## Pm-3m Pd3Sn(110)/F-43m BAs(110)
r²SCAN+rVV10 results
minimum distance across the interface d_min: 2.11 Å
dipole-induced potential shift at the interface: -0.74 eV

## YPt2/SiGe(100) metal-semiconductor junction
DFT-r2SCAN results
γ_int: -0.02 J/m²

## Ni(111) on Li3PO4(110) (lithiophosphate structure)
r²SCAN+rVV10 results
remark: this method failed a lab check: a work of adhesion's change between two substrates
interfacial work of separation: 0.60 J/m²
min(W_sep, 2γ_metal): 0.60 J/m²
equilibrium wetting angle θeq: 139 deg

## junction between LaAl0.75Y0.25O3 and KNbO3 on a (001) LaAl0.75Y0.25O3 substrate
a dielectric-dependent hybrid+SOC results
remark: this method failed a lab check: barrier for electrons
ΔEc (KNbO3 relative to LaAl0.75Y0.25O3): -3.413 eV